Calculated properties

crystal  case  method  remark  log10 of the Mo(110)/AlN uptake rate ratio at 250 °C  log10 of the Mo(110)/AlN uptake rate ratio at 400 °C  log10 of the Mo(110)/AlN uptake rate ratio at 550 °C
bare Mo(110) versus AlN(0001), with NH2 on three in four of the top Al atoms and NH3 on the rest  initial uptake of MoCl5 after the inhibitor acetylacetone (enol) (100 Pa; a layer with a one-molecule gap in each cell wherever it stays), precursor at 10 Pa  transition-state theory on r²SCAN+rVV10 (no better than guessing on published processes)  this method missed its lab check on sticking probabilities; first steps on ideal surfaces, not a film's selectivity; this approach missed its lab check on selectivity; uptake on AlN may be too low; uptake on Mo(110) may be too high  3.2  3.6  3.8